[DFT (LDA)] Pb2GeSe2Te (P3m1), on the lattice of Pb2SnSe2Te (remark: without LO-TO splitting): top zone-centre optical mode = 160 cm^-1
[DFT (r2SCAN)] SbNbO4 (Cmc2_1), +1.6% biaxial strain in the (001) plane, other dimensions held: E(ε) − E(0) = 5.907 meV per atom, direction-averaged in-plane stress σ_ip (positive for tension) = 4.102 GPa
[revPBE0] Lu2CN2O2 (P63/mmc): computed E_g = 6.1 eV
[DFT (PBEsol)] SiGe (Imm2), at 0.5 GPa: computed E_g = 0.0 eV [experiment: Si0.5Ge0.5 (alloy, amorphous): optical gap = 1.45 eV (film, hydrogenated a-Si,Ge:H, about 50 at.% Ge, glow discharge, Tauc plot)]
[DFT (PBEsol)] Nb5Mo3 (Pmm2): mean density of states in a window of roughly ±0.2 eV centred on E_F = 0.726 states/eV per atom, modulus of rigidity (Hill average) = 77.98 GPa, polycrystalline Young's modulus (Hill) = 208.9 GPa, Poisson's ratio (Voigt–Reuss–Hill average) = 0.340, polycrystalline longitudinal sound velocity = 5.838 km s⁻¹, polycrystalline transverse sound velocity = 2.876 km s⁻¹
[hybrid DFT (HSE06)] rock-salt indium monoselenide, +1% uniaxial strain along [001]: minimum optical phonon frequency ω_min at the Γ point (imaginary modes negative) = 72.03 cm^-1
[DFT (r2SCAN)] CrNiSe2 (P-31m) (remark: not the ground state; doubtful): enthalpy of formation = -0.5 eV/atom
[DFT (PBEsol)] Cu2MnZrO4 (Amm2): volume per atom = 12 Å³/atom
[SG4] Mg5ZnTe6 (P-31m), +1% uniaxial strain along [0001]: E(ε) − E(0) = 0.625 meV per atom, uniaxial stress (+ tensile, − compressive) = 0.813 GPa
[DFT (r2SCAN)] BaCF (C2/m): enthalpy of formation = -2.2 eV/atom
[hybrid DFT (HSE06)] Al3NPAs (P3m1), +1% biaxial strain in the (11-20) plane: computed E_g = 0.0 eV
[HSEsol+SOC] Mg6Tl2N (Fm-3m): computed E_g = 0.0 eV